{"compound": "low-density a-InGaZnO₄ (ρ = 5.24 g/cm³)", "system": "Ga atom (bonded to 5 O at 1.87 to 2.05 Å), defect-free, melt-quenched sample 6", "method": "r2SCAN", "remark": "such values missed their lab check; a learned potential made the glass", "⁷¹Ga quadrupolar coupling constant C_Q [MHz]": -8.1, "asymmetry parameter η of the electric field gradient tensor": 0.47}